First-principles data

- Ni3Pb2O2 [R-3m]: DFT (PBEsol) density of electronic states g(E) within roughly 0.2 eV on either side of the Fermi level 0.426 states/eV per atom, G_VRH 29.48 GPa, polycrystalline Young's modulus (Hill) 76.02 GPa, elastic constant C11 119.8 GPa, elastic constant C12 66.80 GPa, elastic constant C13 32.62 GPa
- hexagonal MoP: DFT (PBEsol) density of electronic states g(E) within roughly 0.2 eV on either side of the Fermi level 0.384 states/eV per atom, average band velocity magnitude at EF 6.297 10⁵ m/s, Drude plasma energy ħω_p averaged over directions 5.553 eV, ab-plane unscreened plasma frequency 5.249 eV, intraband plasma frequency ωp (E ∥ c) 6.116 eV, orientation-averaged ρλ product 10.99 10⁻¹⁶ Ω m²
- Rh2P [Fm-3m]: r2SCAN meta-GGA density of electronic states g(E) within roughly 0.2 eV on either side of the Fermi level 0.312 states/eV per atom, average band velocity magnitude at EF 8.782 10⁵ m/s
- L12 LaPd3 [Pm-3m]: DFT (PBEsol) density of electronic states g(E) within roughly 0.2 eV on either side of the Fermi level 0.249 states/eV per atom, average band velocity magnitude at EF 7.189 10⁵ m/s, G_VRH 52.39 GPa, polycrystalline Young's modulus (Hill) 138.7 GPa, elastic constant C11 190.3 GPa, elastic constant C12 101.7 GPa
- rock-salt YS, +0.8% biaxial strain in the (001) plane: r2SCAN meta-GGA density of electronic states g(E) within roughly 0.2 eV on either side of the Fermi level 0.446 states/eV per atom, average band velocity magnitude at EF 8.884 10⁵ m/s, Drude plasma energy ħω_p averaged over directions 6.810 eV, ab-plane unscreened plasma frequency 6.769 eV, intraband plasma frequency ωp (E ∥ c) 6.893 eV, orientation-averaged ρλ product 10.04 10⁻¹⁶ Ω m²
- CrB-type CaSi [Cmcm], +1.6% biaxial strain in the (001) plane, other dimensions held: PBE+D3 density of electronic states g(E) within roughly 0.2 eV on either side of the Fermi level 0.432 states/eV per atom, average band velocity magnitude at EF 4.014 10⁵ m/s, strain energy per atom 4.823 meV/atom, ⟨σ∥⟩ (tension positive) 1.990 GPa
- LiCu2 [P6/mmm]: LDA (VWN) density of electronic states g(E) within roughly 0.2 eV on either side of the Fermi level 0.278 states/eV per atom, average band velocity magnitude at EF 9.903 10⁵ m/s
- hcp Mg, -3% biaxial strain in the (0001) plane: r2SCAN meta-GGA density of electronic states g(E) within roughly 0.2 eV on either side of the Fermi level 0.363 states/eV per atom, average band velocity magnitude at EF 9.724 10⁵ m/s, Drude plasma energy ħω_p averaged over directions 7.418 eV, ab-plane unscreened plasma frequency 6.878 eV, intraband plasma frequency ωp (E ∥ c) 8.393 eV, orientation-averaged ρλ product 10.47 10⁻¹⁶ Ω m²
- NiAs-type NiTe [P63/mmc]: DFT-LDA (remark: doubtful) density of electronic states g(E) within roughly 0.2 eV on either side of the Fermi level 0.511 states/eV per atom
- B2 SbIn: DFT (PBE) density of electronic states g(E) within roughly 0.2 eV on either side of the Fermi level 0.591 states/eV per atom, average band velocity magnitude at EF 11.44 10⁵ m/s, Drude plasma energy ħω_p averaged over directions 9.268 eV, orientation-averaged ρλ product 7.194 10⁻¹⁶ Ω m²
- MgAu [Pm-3m], on the lattice of MgPd: DFT (PBEsol) density of electronic states g(E) within roughly 0.2 eV on either side of the Fermi level 0.247 states/eV per atom, average band velocity magnitude at EF 13.23 10⁵ m/s, Drude plasma energy ħω_p averaged over directions 9.167 eV, orientation-averaged ρλ product 8.302 10⁻¹⁶ Ω m²
- CdSeO3 [R-3c]: r²SCAN+D3(BJ) density of electronic states g(E) within roughly 0.2 eV on either side of the Fermi level 0.708 states/eV per atom
- TiAgGa2 [P-6m2]: DFT (PBEsol) density of electronic states g(E) within roughly 0.2 eV on either side of the Fermi level 0.535 states/eV per atom, average band velocity magnitude at EF 3.724 10⁵ m/s, G_VRH 57.20 GPa, polycrystalline Young's modulus (Hill) 146.9 GPa, elastic constant C11 172.5 GPa, elastic constant C12 72.01 GPa
- IrAl3 [P63/mmc], -4.5% biaxial strain in the (0001) plane, other dimensions held: r²SCAN+SOC density of electronic states g(E) within roughly 0.2 eV on either side of the Fermi level 0.202 states/eV per atom, strain energy per atom 101.8 meV/atom, ⟨σ∥⟩ (tension positive) -26.58 GPa
- Pt2CuAl [P3m1]: DFT (PBE) density of electronic states g(E) within roughly 0.2 eV on either side of the Fermi level 0.394 states/eV per atom, average band velocity magnitude at EF 5.933 10⁵ m/s
- TaCu2Ga [Fm-3m]: WC (remark: doubtful) density of electronic states g(E) within roughly 0.2 eV on either side of the Fermi level 0.484 states/eV per atom
- BeCuS2 [P-4m2]: DFT (PBEsol) density of electronic states g(E) within roughly 0.2 eV on either side of the Fermi level 0.537 states/eV per atom, average band velocity magnitude at EF 3.089 10⁵ m/s, G_VRH 35.76 GPa, polycrystalline Young's modulus (Hill) 95.23 GPa, elastic constant C11 136.3 GPa, elastic constant C12 56.01 GPa
- Al3N2P [P3m1]: PW91 density of electronic states g(E) within roughly 0.2 eV on either side of the Fermi level 0.117 states/eV per atom
- rock-salt TiN [Fm-3m], +0.8% uniaxial strain along [111]: DFT (PBEsol) density of electronic states g(E) within roughly 0.2 eV on either side of the Fermi level 0.403 states/eV per atom, average band velocity magnitude at EF 7.305 10⁵ m/s, Drude plasma energy ħω_p averaged over directions 7.879 eV, ab-plane unscreened plasma frequency 7.926 eV, intraband plasma frequency ωp (E ∥ c) 7.786 eV, orientation-averaged ρλ product 5.970 10⁻¹⁶ Ω m²; vs experiment: unstrained TiN (Fm-3m): plasma energy = 7 eV
- beta-Sn [I41/amd], at 8 GPa: DFT (PBE) density of electronic states g(E) within roughly 0.2 eV on either side of the Fermi level 0.428 states/eV per atom, average band velocity magnitude at EF 13.53 10⁵ m/s, Drude plasma energy ħω_p averaged over directions 9.540 eV, ab-plane unscreened plasma frequency 9.767 eV, intraband plasma frequency ωp (E ∥ c) 9.069 eV, orientation-averaged ρλ product 7.936 10⁻¹⁶ Ω m²
- B11 TiAg [P4/nmm]: DFT (PBEsol) density of electronic states g(E) within roughly 0.2 eV on either side of the Fermi level 0.458 states/eV per atom, average band velocity magnitude at EF 3.985 10⁵ m/s, Drude plasma energy ħω_p averaged over directions 4.310 eV, ab-plane unscreened plasma frequency 4.678 eV, intraband plasma frequency ωp (E ∥ c) 3.457 eV, orientation-averaged ρλ product 17.55 10⁻¹⁶ Ω m²
- Hf2Ge [I4/mcm], +1.5% biaxial strain in the (001) plane, other dimensions held: DFT (PBEsol) density of electronic states g(E) within roughly 0.2 eV on either side of the Fermi level 0.401 states/eV per atom, Drude plasma energy ħω_p averaged over directions 3.664 eV, ab-plane unscreened plasma frequency 2.706 eV, intraband plasma frequency ωp (E ∥ c) 5.062 eV, orientation-averaged ρλ product 18.70 10⁻¹⁶ Ω m², in-plane ρλ product 31.40 10⁻¹⁶ Ω m²
- B1 TiC, +1.2% biaxial strain in the (001) plane: rev-vdW-DF2 density of electronic states g(E) within roughly 0.2 eV on either side of the Fermi level 0.152 states/eV per atom, average band velocity magnitude at EF 5.577 10⁵ m/s, Drude plasma energy ħω_p averaged over directions 3.480 eV, ab-plane unscreened plasma frequency 3.503 eV, intraband plasma frequency ωp (E ∥ c) 3.433 eV, orientation-averaged ρλ product 24.87 10⁻¹⁶ Ω m²
- W2IrPt [Pmm2]: DFT (PBE) density of electronic states g(E) within roughly 0.2 eV on either side of the Fermi level 0.467 states/eV per atom, average band velocity magnitude at EF 5.562 10⁵ m/s
- TaW2N3 [P-6m2]: r2SCAN meta-GGA density of electronic states g(E) within roughly 0.2 eV on either side of the Fermi level 0.402 states/eV per atom
- fluorite-type GeO2: revPBE+D3(BJ) (remark: doubtful) density of electronic states g(E) within roughly 0.2 eV on either side of the Fermi level 0.030 states/eV per atom
- MgCu2-type ZrZn2: DFT (PBEsol) density of electronic states g(E) within roughly 0.2 eV on either side of the Fermi level 1.234 states/eV per atom, Drude plasma energy ħω_p averaged over directions 4.048 eV, orientation-averaged ρλ product 9.692 10⁻¹⁶ Ω m²
- Pt [Fm-3m], +4.5% uniaxial strain along [110]: AM05+SOC density of electronic states g(E) within roughly 0.2 eV on either side of the Fermi level 1.510 states/eV per atom, average band velocity magnitude at EF 4.257 10⁵ m/s, strain energy per atom 10.83 meV/atom, uniaxial tensile stress (negative in compression) 4.264 GPa
- hexagonal close-packed Zn: DFT-LDA density of electronic states g(E) within roughly 0.2 eV on either side of the Fermi level 0.194 states/eV per atom, average band velocity magnitude at EF 14.60 10⁵ m/s
- NiAs-type IrSn, -0.8% biaxial strain in the (0001) plane: DFT (PBEsol) density of electronic states g(E) within roughly 0.2 eV on either side of the Fermi level 0.377 states/eV per atom, average band velocity magnitude at EF 8.243 10⁵ m/s, Drude plasma energy ħω_p averaged over directions 6.426 eV, ab-plane unscreened plasma frequency 6.952 eV, intraband plasma frequency ωp (E ∥ c) 5.215 eV, orientation-averaged ρλ product 10.85 10⁻¹⁶ Ω m²
- TaAl [P-3m1]: DFT (PBEsol) density of electronic states g(E) within roughly 0.2 eV on either side of the Fermi level 0.604 states/eV per atom, average band velocity magnitude at EF 4.209 10⁵ m/s
- B2 CoAl [Pm-3m], -1% biaxial strain in the (001) plane: WC density of electronic states g(E) within roughly 0.2 eV on either side of the Fermi level 0.402 states/eV per atom, average band velocity magnitude at EF 2.956 10⁵ m/s